We ran r2SCAN meta-GGA on nickel atom replacing aluminum at the Σ3 [1-10](112) symmetric tilt grain boundary in NiAl of CsCl type (1 antisite/0.80 nm²) (remark: not checked against measurements) and found that its segregation energy from a substitutional site in bulk NiAl (negative if bound) (most stable site) is -0.44 eV.